First-principles data

We ran HSE06 on r2SCAN geometries on a Ga atom (bonded to 4 O; 3.07 Å from the defect) at an O vacancy holding two H (charge 0; as two H on metals; the missing O was bonded to 2 Ga and 1 Zn; nearest metals Ga at 1.8 Å, Zn at 2.0 Å, Zn at 3.0 Å, Zn at 3.1 Å and Ga at 3.2 Å) in amorphous oxide of Ga and Zn in the atomic ratio 1:1 (remark: such values missed their lab check; a learned potential made the glass; includes a lasting rearrangement of the glass) and found that its quadrupole coupling C_Q of ⁷¹Ga is 18.7 MHz.
When a Ga atom (bonded to 4 O; 3.28 Å from the defect) at interstitial H (charge -1; as H on metal; nearest metals Ga at 1.5 Å, Ga at 3.3 Å, Zn at 3.3 Å, Ga at 3.3 Å and Ga at 3.4 Å) in amorphous oxide of Ga and Zn in the atomic ratio 2:1 is calculated with DFT-r2SCAN (remark: such values missed their lab check; a learned potential made the glass; usually not the lowest form at this charge; includes a lasting rearrangement of the glass), the quadrupole coupling C_Q of ⁷¹Ga is 10.0 MHz and the field-gradient asymmetry η is 0.34.
We ran LAK on r2SCAN geometries on a Ga atom (neighbours O at 1.80, 1.84, 1.87 and 1.94 Å; nearest metal Ga at 2.80 Å; 3.7 Å from the defect) at interstitial H (charge +1; as a hydroxyl; nearest metals Ga at 2.5 Å, In at 2.7 Å, In at 2.8 Å, Ga at 3.1 Å and In at 3.1 Å) in amorphous oxide of In and Ga in the atomic ratio 2:1 (remark: such values missed their lab check; a learned potential made the glass; includes a lasting rearrangement of the glass) and found that its quadrupole coupling C_Q of ⁷¹Ga is 17.9 MHz and its field-gradient asymmetry η is 0.75.
We ran LAK on r2SCAN geometries on a Ga atom (bonded to 5 O at 1.84 to 2.28 Å) in amorphous In-Ga oxide (In:Ga = 1:5) (defect-free, quenched sample 7) (remark: such values missed their lab check; a learned potential made the glass) and found that its quadrupole coupling C_Q of ⁷¹Ga is -25.6 MHz.
We ran LAK on r2SCAN geometries on a Ga atom (bonded to 4 O; 3.78 Å from the defect) at an O vacancy holding one H (charge -1; as H on metal; the missing O was bonded to 1 In, 2 Ga and 1 Zn; nearest metals Zn at 2.1 Å, In at 2.2 Å, Ga at 2.2 Å, Ga at 2.8 Å and Zn at 3.1 Å) in amorphous 1:4:1 indium-gallium-zinc oxide (remark: such values missed their lab check; a learned potential made the glass; it may ionize in a larger cell; metals trap two of the electrons, and in HSE06 such forms are almost never as stable as charge +1) and found that its quadrupole coupling C_Q of ⁷¹Ga is -5.0 MHz.
We ran DFT-r2SCAN on a Ga atom (bonded to 4 O; 2.82 Å from the defect) at interstitial H (charge -1; as H on metal; nearest metals Ga at 1.5 Å, Zn at 2.1 Å, Ga at 2.5 Å, Ga at 2.8 Å and Ga at 2.9 Å) in amorphous oxide of Ga and Zn in the atomic ratio 5:1 (remark: such values missed their lab check; a learned potential made the glass; usually not the lowest form at this charge; the sign means little, as η is near 1) and found that its quadrupole coupling C_Q of ⁷¹Ga is 12.2 MHz and its field-gradient asymmetry η is 0.92.
We ran LAK on r2SCAN geometries on a Ga atom (bonded to 4 O; 3.90 Å from the defect) at an O vacancy holding one H (charge -1; as H on metal; the missing O was bonded to 1 In and 2 Ga; nearest metals Ga at 1.9 Å, Ga at 1.9 Å, Zn at 3.0 Å, Ga at 3.1 Å and Ga at 3.2 Å) in amorphous 1:2:1 indium-gallium-zinc oxide (remark: such values missed their lab check; a learned potential made the glass; it may ionize in a larger cell; metals trap two of the electrons, and in HSE06 such forms are almost never as stable as charge +1; includes a lasting rearrangement of the glass) and found that its quadrupole coupling C_Q of ⁷¹Ga is 11.6 MHz.
We ran DFT-r2SCAN on a Ga atom (bonded to 4 O; 3.90 Å from the defect) at interstitial H (charge -1; as a hydroxyl; nearest metals Ga at 2.6 Å, Ga at 2.6 Å, In at 2.6 Å, Ga at 2.6 Å and In at 2.7 Å) in amorphous In-Ga-Zn oxide (In:Ga:Zn = 3:2:1) (remark: such values missed their lab check; a learned potential made the glass; it may ionize in a larger cell; metals trap two of the electrons, and in HSE06 such forms are almost never as stable as charge +1) and found that its quadrupole coupling C_Q of ⁷¹Ga is -17.4 MHz and its field-gradient asymmetry η is 0.18.
We ran HSE06 on r2SCAN geometries on a Ga atom (bonded to 4 O; 3.95 Å from the defect) at an O vacancy holding one H (charge -1; as H on metal; the missing O was bonded to 1 In, 1 Ga and 1 Zn; nearest metals In at 1.8 Å, Zn at 2.1 Å, Ga at 2.3 Å, In at 3.2 Å and In at 3.3 Å) in amorphous 2:3:1 indium-gallium-zinc oxide (remark: such values missed their lab check; a learned potential made the glass; it may ionize in a larger cell; metals trap two of the electrons, and in HSE06 such forms are almost never as stable as charge +1; includes a lasting rearrangement of the glass) and found that its quadrupole coupling C_Q of ⁷¹Ga is 20.5 MHz.
We ran HSE06 on r2SCAN geometries on a Ga atom (bonded to 4 O; 2.70 Å from the defect) at an O vacancy (charge +2; the missing O was bonded to 1 Ga and 3 Zn; nearest metals Zn at 2.2 Å, Zn at 2.3 Å, Zn at 2.3 Å, Ga at 2.7 Å and Zn at 3.2 Å) in amorphous 1:1:2 indium-gallium-zinc oxide (remark: such values missed their lab check; a learned potential made the glass) and found that its quadrupole coupling C_Q of ⁷¹Ga is -24.1 MHz.
We ran HSE06 on r2SCAN geometries on a Ga atom (bonded to 4 O and 1 H; to 4 O without the defect; 1.89 Å from the defect) at an O vacancy holding one H (charge +1; as H on metal; the missing O was bonded to 3 Ga; nearest metals Ga at 1.9 Å, Ga at 1.9 Å, Ga at 2.6 Å, In at 3.2 Å and Ga at 3.3 Å) in amorphous oxide of In and Ga in the atomic ratio 1:2 (remark: such values missed their lab check; a learned potential made the glass) and found that its quadrupole coupling C_Q of ⁷¹Ga is 31.0 MHz.
We ran DFT-r2SCAN on a Ga atom (bonded to 4 O; 3.55 Å from the defect) at an O vacancy with one H 4.4 Å away (charge -1; as H on metal; the missing O was bonded to 3 In; the metals nearest to the vacant site are In at 1.5 Å, In at 2.2 Å, Ga at 2.5 Å, In at 2.7 Å and In at 3.5 Å) in amorphous In-Ga-Zn oxide (In:Ga:Zn = 3:1:2) (remark: such values missed their lab check; a learned potential made the glass; it may ionize in a larger cell; metals trap two of the electrons, and in HSE06 such forms are almost never as stable as charge +1; includes a lasting rearrangement of the glass) and found that its quadrupole coupling C_Q of ⁷¹Ga is -10.8 MHz and its field-gradient asymmetry η is 0.80.
When a Ga atom (bonded to 4 O; 3.03 Å from the defect) at an O vacancy holding one H (charge -1; as H on metal; the missing O was bonded to 1 Ga and 3 Zn; nearest metals Ga at 1.7 Å, Zn at 1.9 Å, Zn at 2.1 Å, Zn at 2.3 Å and Ga at 3.5 Å) in amorphous oxide of Ga and Zn in the atomic ratio 1:2 is calculated with LAK on r2SCAN geometries (remark: such values missed their lab check; a learned potential made the glass; metals trap two of the electrons, and in HSE06 such forms are almost never as stable as charge +1), the quadrupole coupling C_Q of ⁷¹Ga is -17.4 MHz.
We ran LAK on r2SCAN geometries on a Ga atom (bonded to 4 O; 3.25 Å from the defect) at interstitial H (charge -1; as H on metal; nearest metals Ga at 1.6 Å, In at 2.0 Å, Ga at 2.7 Å, In at 2.7 Å and Ga at 3.3 Å) in amorphous oxide of In and Ga in the atomic ratio 1:1 (remark: such values missed their lab check; a learned potential made the glass; usually not the lowest form at this charge) and found that its quadrupole coupling C_Q of ⁷¹Ga is 18.9 MHz.
When a Ga atom (neighbours O at 1.86, 1.88 and 1.92 Å; H at 1.57 Å; nearest metal Zn at 2.85 Å; 1.57 Å from the defect) at an O vacancy holding two H (charge 0; as two H on metals; the missing O was bonded to 2 Ga and 2 Zn; nearest metals Zn at 1.9 Å, Ga at 2.0 Å, Ga at 2.1 Å, Zn at 2.4 Å and Zn at 3.4 Å) in amorphous 1:3:2 indium-gallium-zinc oxide is calculated with LAK on r2SCAN geometries (remark: such values missed their lab check; a learned potential made the glass), the quadrupole coupling C_Q of ⁷¹Ga is 22.6 MHz and the field-gradient asymmetry η is 0.86.
When a Ga atom (with a share of the trapped electrons; neighbours O at 1.88, 2.01, 2.02 and 2.04 Å; nearest metal Ga at 2.64 Å; 1.94 Å from the defect) at an O vacancy with one H 2.1 Å away (charge -1; as H on metal; the missing O was bonded to 2 Ga and 1 Zn; the metals nearest to the vacant site are Ga at 1.6 Å, Zn at 1.9 Å, Ga at 1.9 Å, Ga at 2.7 Å and Zn at 3.4 Å) in amorphous 2:1:1 indium-gallium-zinc oxide is calculated with LAK on r2SCAN geometries (remark: such values missed their lab check; a learned potential made the glass; it may ionize in a larger cell; metals trap two of the electrons, and in HSE06 such forms are almost never as stable as charge +1), the quadrupole coupling C_Q of ⁷¹Ga is 20.7 MHz and the field-gradient asymmetry η is 0.88.